LDA predicts that the trigonal RhPd(0001) surface in #164 (film 8.9 angstroms in thickness) has a work function of 5.4 eV.
r²SCAN gives a neutral selenium vacancy defect (next to 3 Ni) in a sheet of IrNi<sub>3</sub>Se<sub>8</sub> (36-atom supercell) (remark: doubtful) a work function of 5.5 eV.
r²SCAN predicts that a (100) film of Co3PtPd2 (about 11 Å thick (on the ordered crystal's own axes)) has a work function of 4.7 eV.
HSE12s predicts that the hexagonal Y<sub>6</sub>Ga<sub>2</sub>Al(10-10) surface in #189 (film 20.2 angstroms in thickness) has a work function of 2.8 eV.
HISS gives the orthorhombic ScCoP(010) surface in #62 (film 9.3 angstroms in thickness) a work function of 3.8 eV.
GGA-PBEsol predicts that the hexagonal Mg<sub>2</sub>NiSi(11-20) surface in #194 (film 6.1 angstroms in thickness) has a work function of 4.0 eV.
LDA predicts that the (100) surface of ScTi2N2 in Immm (9.3 Å film) has a work function of 3.4 eV.
GGA-PBEsol predicts that the tetragonal AuAg<sub>5</sub>(110) surface in #123 (film 4.1 angstroms in thickness) (remark: doubtful) has a work function of 4.7 eV.
HSE06 gives the monoclinic TiBi<sub>4</sub>(001) surface in #15 (film 9.0 angstroms in thickness) a work function of 4.1 eV.
GGA-PBEsol gives the tetragonal Ti<sub>3</sub>Fe<sub>2</sub>Ga(110) surface in #123 (film 6.2 angstroms in thickness) a work function of 4.4 eV.
HSE06 predicts that a (110) film of Ir2CoZn (about 8 Å thick) (remark: doubtful) has a work function of 4.9 eV.
HSE06 predicts that the tetragonal ScTa<sub>4</sub>Fe<sub>5</sub>(110) surface in #123 (film 8.6 angstroms in thickness) (remark: doubtful) has a work function of 4.4 eV.